formula, method, γ_surf [J m⁻²]
double perovskite Ba₂YBiO₆(311) slab, r2SCAN meta-GGA, 1.14